DFT results

formula, space group, system, method, remark, substitution energy [eV]
GaIr2Ti, "P4/mmm, No. 123", "Sn-on-Ga substitution (Sn_{Ga}), on 1 of 8 sublattice sites", SevenNet-0 (machine-learned potential), -, 0.62
trigonal lutetium(III) hydride, -, "Ba-on-Lu substitution (Ba_{Lu}), on 1 of 6 sublattice sites", HSE06, -, 4.02
Ga12FeMn, "Amm2, No. 38", "Zn-on-Ga substitution (Zn_{Ga}) (next to 1 Fe and 10 Ga), on 1 of 24 sublattice sites", r2SCAN+SOC, doubtful: it includes the strain energy of another functional's geometry, -0.40
BiGaPt5, "P4/mmm, No. 123", "Ag-on-Bi substitution (Ag_{Bi}), on 1 of 4 sublattice sites", PBEsol, -, 1.00
In2Bi2Te5, P-3m1, "Sn substituting for In, 1 in 8", HSE06+D3(BJ), doubtful: it includes the strain energy of another functional's geometry, 0.02
Pt5MgAs, "P4/mmm, No. 123", "Sb-on-As substitution (Sb_{As}), on 1 of 4 sublattice sites", MS0, -, 0.41
AlYGe, "I4/mmm, No. 139", "Ga-on-Al substitution (Ga_{Al}), on 1 of 10 sublattice sites", r²SCAN, -, 0.15
SnPbSeTe, "R-3m, No. 166", "As-on-Te substitution (As_{Te}) (next to 6 Pb), on 1 of 8 sublattice sites", r²SCAN, doubtful, 1.03
Nb3Ti, "Fm-3m, No. 225", "Sc-on-Ti substitution (Sc_{Ti}), on 1 of 8 sublattice sites", PET-OMat-S (machine-learned potential), -, 0.57
WTi, "R3, No. 146", "Sc-on-Ti substitution (Sc_{Ti}) (12-fold site), on 1 of 16 sublattice sites", PET-OMat-S (machine-learned potential), -, 0.95
HfY2N3, "I4/mmm, No. 139", "Bi-on-Y substitution (Bi_{Y}), on 1 of 10 sublattice sites", PET-OMat-S (machine-learned potential), -, 5.87
Pt9TaHf2, "P4/mmm, No. 123", "Ti-on-Hf substitution (Ti_{Hf}), on 1 of 4 sublattice sites", PBEsol, -, 0.72